First-principles data

parallel-stacked bilayer BN (Ab Bc registry), at -2% biaxial strain, sites lettered from the bottom, anions in capitals / optB86b-vdW (remark: not checked against measurements) / electrostatic potential jump from the vacuum below to the vacuum above: 126.1 mV / interlayer shear mode frequency in the rigid-layer approximation: 34.8 cm-1 / ω_LBM (rigid layers): 88.1 cm-1 / difference in mean electrostatic potential at the atomic sites (upper layer minus lower): 122.4 mV
bilayer of α-In2Se3-type Ga2Se3 (fourfold side down) midway between AbBcA BaAcB and AbBcA CbBaC stacking, sites lettered from the bottom, anions in capitals / rev-vdW-DF2 (remark: not checked against measurements; rough, as the gap is nearly or fully closed) / electrostatic potential jump from the vacuum below to the vacuum above: -1963.0 mV